According to r2SCAN+U, MoO8P2 (P1, #1) (element: Li) has an average Li insertion potential of 4.28 V and a Li insertion capacity of 92 mAh/g. According to r2SCAN, CuMnGe (P3m1, #156) has an E_form of 0.02 eV/atom. According to r2SCAN, Lu2RbF7 (P63/m, #176) has a net spin moment of 0.00 μB/atom. According to r2SCAN+rVV10, Zr2CdN2Cl4 (P63mc, #186) has a rigidity modulus of 20 GPa and an elastic modulus of 50 GPa. According to r2SCAN+rVV10, MnRbO2 (Cmcm, #63) has a bulk elastic modulus of 38 GPa. At the r2SCAN level, NiMnLiSi (F-43m, #216) shows a ρ of 5.31 g/cm^3, a decomposition energy (negative if stable) of 23 meV/atom, an atomisation energy per atom of 3.92 eV/atom and a total DOS at the Fermi energy of 0.16 per eV per atom. According to r2SCAN+rVV10, PbTl3F5 (P4/nmm, #129) has a ρ of 8.26 g/cm^3, a decomposition energy (negative if stable) of 45 meV/atom and an atomisation energy per atom of 3.70 eV/atom. At the PBE level, FeCaRb2H6 (Fm-3m, #225) shows a V/N of 13.4 Å3/atom.